Formula & Case & Method & Remark & Result \\
\hline
a-InGaZnO4 with OH coverage of 6.9 nm⁻² & N atom (in C8H25N4Sn; bonded to 2 C and Sn, and to Ga of the surface) of reacted Sn(NMe2)4 (turned into C8H25N4Sn (with H from the slab, on Ga and O)), 0.86 nm⁻² coverage & r2SCAN ΔSCF on r2SCAN+rVV10 geometries & not checked against measurements; one small patch, and a learned potential made the glass; the surface is metastable, as it has a lower form; other products may be lower & core-level N 1s binding-energy shift (relative to N bonded to 2 C and Sn in gaseous Sn(NMe2)4) 0.58 eV; initial-state part of the N 1s shift (relative to N bonded to 2 C and Sn in gaseous Sn(NMe2)4) 1.63 eV; final-state (screening) part of the N 1s shift (relative to N bonded to 2 C and Sn in gaseous Sn(NMe2)4) -1.05 eV \\
α-quartz SiO2(0001) with a surface concentration of geminal silanols of 9.7 × 10¹⁴ cm⁻² & ordered monolayer of the aminosilane C22H49NSi (O-H* + R-SiMe2(NMe2) → O-SiMe2R* + HNMe2, R = octadecyl), grafting density 3.25 molecules/nm², 2 per simulation cell & rev-vdW-DF2 & this kind of calculation missed its lab check; such changes were mostly too negative & change in work function on coating (the step in the vacuum level, with no band bending) -1.24 eV \\
bare Ru(0001) surface & (cyclopentadienyl)tris(dimethylamido)hafnium adsorbed on a full inhibitor layer of 2,2,6,6-tetramethyl-3,5-heptanedione (enol) (bound by Hthd → C11H19O2* + ½ H2; 1.9 per nm²), less one molecule per cell,, lateral cell area: 1.57 nm² & rev-vdW-DF2//r2SCAN+rVV10 & not checked against measurements & molecular adsorption energy (negative if bound) -1.85 eV \\
bare Mo(110) surface & band of the up-and-down vibration of H bonded to three Mo (mixed with the in-plane vibration of H bonded to three Mo; one mode per cell) at the reacting site before the step F* + H* → HF (earlier: HF dissociates at a bond to H), lateral cell size 1.1 nm² & GGA-PBEsol & not checked against measurements & infrared intensity (per cell, field normal to the surface) 0.4 km/mol \\